Simulation summary

1. cubic YbPd3B (space group Pm-3m): DFT (r2SCAN) lowest plasmon 12.90 eV
2. orthorhombic Cu2GeSe3, neutral vacant Ge site (VGe), under germanium-rich conditions: DFT (r2SCAN) (remark: ends as Cu on Ge's site beside a vacancy of Cu) change of net moment 0.0 μB
3. cubic CuF3 (space group Im-3), absolute temperature 300 K: DFT (r2SCAN) frequency below which heat is carried in 100 nm grains (50%) 97 cm-1, frequency below which heat is carried in 100 nm grains (90%) 329 cm-1
4. BaGa2Se2S2 (space group Cccm), electrons: r2SCAN + spin-orbit coupling highest power factor over relaxation time (300 K) 3.3 ×10¹⁰ W/(m K² s)
5. KMgBe2F8 (space group P-1): r2SCAN shifted to the HSE06 gap Abbe number 8.9
6. tetragonal CrPd3 (space group I4/mmm): r2SCAN + spin-orbit coupling orbital moments (spins along [110], Cr) 0.026 μB, orbital moments (spins along [1 −1 0], Cr) 0.020 μB
7. trigonal InGa3N4 (space group P3m1), Mg substitutional on Ga (MgGa), Wyckoff site 1b, x = 1/3, y = 2/3, z = 0.26, in equilibrium with the competing phases the host would decompose into: r2SCAN with HSE06 band edges formation energy with Fermi level in mid gap 0.57 eV
8. hexagonal Li3Zn2Sn4 (space group P63/mmc), holes in the valence band: HSE06 + spin-orbit coupling Seebeck coefficient at 300 K (doping 1e+18 per cm³) 6 μV/K, Seebeck coefficient at 300 K (doping 1e+19 per cm³) 6 μV/K, Seebeck coefficient at 300 K (doping 1e+20 per cm³) 6 μV/K
9. La3AuN (space group Ima2): r2SCAN+rVV10 field gradient Vzz (Au) -5.52 ×10²¹ V/m², field gradient's asymmetry (Au) 0.39, quadrupole coupling size (Au) 73.0 MHz, highest NQR line (Au) 37.4 MHz
10. cubic ZnAl2S4 (100)/cubic Bi12GeO20 (100) heterointerface: r2SCAN+rVV10 with HSE06 band edges (remark: this method missed its lab check) conduction offset (film less substrate) 1.27 eV
11. orthorhombic MnIn2SbO8 (space group Cmmm): DFT (r2SCAN) spin wave stiffness 177 meV Å², exchange stiffness 1.0 pJ/m
12. orthorhombic YFe5Ga7 (space group Imm2): r2SCAN + spin-orbit coupling magnetic anisotropy constant 0.11 MJ/m³, magnetic anisotropy energy 0.026 meV per magnetic atom, magnetic anisotropy field 0.39 T, magnetic hardness parameter 0.52, bound on the energy product 102 kJ/m³
13. albite (NaAlSi3O8), absolute temperature 300 K: DFT (r2SCAN) frequency below which heat is carried (50%) 143 cm-1
14. orthorhombic IrPdGe2 (space group Pmc21): DFT (r2SCAN) field gradient Vzz (Ir) 11.1 ×10²¹ V/m², field gradient's asymmetry (Ir) 0.54, quadrupole coupling size (Ir) 220 MHz, highest NQR line (Ir) 115 MHz
15. Amm2 BaTiO3(100) on P63/mmc CuAlO2(10-10): r2SCAN+rVV10 interface dipole -0.38 eV
16. Pnma BaCl2(001) on F-43m InSb(111)A: r2SCAN+rVV10 interface dipole -0.53 eV
17. amorphous MgAl2O4, interstitial Ag, mean over sites: hybrid DFT (HSE06) (remark: this method failed its lab check; a learned potential made the glass; only 2 of 6 sites gave a value) effective correlation energy U (charge +2) 0.48 eV
18. tetragonal MnCo2 (space group I4/mmm): r2SCAN + spin-orbit coupling magnetic anisotropy constant -0.72 MJ/m³, magnetic anisotropy energy -0.053 meV per magnetic atom
19. orthorhombic Mg3PdAu (space group Cmcm): DFT (r2SCAN) field gradient Vzz (Au) -4.70 ×10²¹ V/m², field gradient's asymmetry (Au) 0.06
20. wittichenite BiCu3S3, at the r2SCAN geometry: G0W0 and the Wannier-Mott model, for the lowest exciton, which may be dark or indirect (remark: estimated for the indirect exciton, with the direct one at 1.67 eV, and with the binding by the Wannier–Mott model) calculated optical gap 1.54 eV; vs lab value: optical gap = 1.4 eV (direct forbidden Tauc fit, optical absorption)
21. monoclinic CoIrTe4 (space group P2/m), 193Ir Mössbauer effect: r2SCAN+rVV10 quadrupole splitting (Ir) 0.66 mm/s, field gradient Vzz (Ir) 4.27 ×10²¹ V/m², field gradient's asymmetry (Ir) 0.08
22. C24H20Mn3N10O10 (space group P-1): r2SCAN + spin-orbit coupling magnetic anisotropy constant 0.0033 MJ/m³, magnetic anisotropy energy 0.0047 meV per magnetic atom
23. Y3Fe2CoNi6 (space group R-3m): DFT (r2SCAN) field gradient Vzz (Ni) -2.00 ×10²¹ V/m², field gradient's asymmetry (Ni) 0.26, quadrupole coupling size (Ni) 7.81 MHz, highest NQR line (Ni) 3.95 MHz
24. tetragonal Mn3As (space group I4/mmm): DFT (r2SCAN) nearest neighbours (Mn–As) 2.67 Å, nearest neighbours (Mn–Mn) 2.67 Å
25. orthorhombic KLiPuS3 (space group Cmcm): DFT (r2SCAN) calculated least direct gap 0.66 eV
26. hexagonal LaPt2In (space group P63/mmc): DFT (r2SCAN) field gradient Vzz (Pt) 4.56 ×10²¹ V/m², field gradient's asymmetry (Pt) 0.00
27. trigonal KCdZnF6 (space group P312): hybrid DFT (HSE06) calculated band gap 0.63 eV
28. triclinic MgIn3Ga (space group P-1): DFT (r2SCAN) energy above hull 67 meV/atom
29. Al0.5625Ga0.4375N/In0.1875Al0.8125N heterojunction grown on In0.125Al0.875N(10−10): HSE06 + spin-orbit coupling (remark: this method failed a lab check: barrier for holes) hole barrier from the first layer into the second -0.029 eV
30. rhombohedral Hf3Co8Ni (space group R3m): r2SCAN + spin-orbit coupling magnetic anisotropy constant 1.20 MJ/m³, magnetic anisotropy energy 0.15 meV per magnetic atom, magnetic anisotropy field 3.8 T, magnetic hardness parameter 1.56, bound on the energy product 124 kJ/m³
31. trigonal RbLiBiF6 (space group P-31c): DFT (r2SCAN) hole mass (in the ab plane) 8.0 m_e
32. rhombohedral Mg3MnCl8 (space group R-3m): r2SCAN + spin-orbit coupling magnetic anisotropy constant 0.0046 MJ/m³, magnetic anisotropy energy 0.0077 meV per magnetic atom